Computed values

[PBEsol] rutile TiO2 with 2 Y for Ti and 1 O vacancy in 8 formula units, lowest arrangement found, (110) film clamped to the lattice of SnO2, space group Imm2, the ideal rutile cell's axes a ≤ b, single domain at 0 K and fixed strain (remark: the same calculation in r2SCAN+rVV10 missed its lab check; for one orientation of the dopants; undoped rutile TiO2 comes out much too soft): large-signal out-of-plane permittivity over ±1 MV/cm = 14.3, induced OOP polarization at a bias field of 1 MV/cm = 1.18 μC/cm², stored energy density U (E = 1 MV/cm, out of plane) = 0.59 J/cm³
[CCSD(T)//ωB97X-D3(BJ)] removal of one fluorine atom from an isolated CF3OCHF2 molecule to leave CF3OCHF, parent molecule: difluoromethyl trifluoromethyl ether (remark: not checked against measurements): bond cleavage energy at 0 K = 5.28 eV
[PBE0-D3(BJ)/SMD//B3LYP-D4] solution-phase reaction HF + SiH2F(GeH3) → SiH2F2 + GeH4 (solvent: water), 1 mol dm⁻³ in pure water, undissociated forms, no explicit solvent (remark: checked against only a few measurements; the continuum hydrates HF too weakly): change in Gibbs energy on reaction at 25 °C = -113.3 kJ mol⁻¹
[HSE06] β-Si3N4 (P63/m), interstitial Si, charge +3, spin 1/2, about Cs symmetry, nucleus: N with 4 Si at 1.81 to 1.90 Å, 4.07 Å from the atom with the most spin: isotropic part of the nitrogen-14 hyperfine tensor = 1.09 MHz, ¹⁴N dipolar HFCC A_dip (A∥ = A_iso + 2A_dip) = 0.23 MHz, ¹⁴N quadrupole coupling constant e²qQ/h = -0.68 MHz, quadrupole asymmetry parameter = 0.52, ∫(ρ↑ − ρ↓) dV over the atom's Voronoi cell = 0.003 electrons, p-orbital spin population in the atom's PAW sphere = 0.002 electrons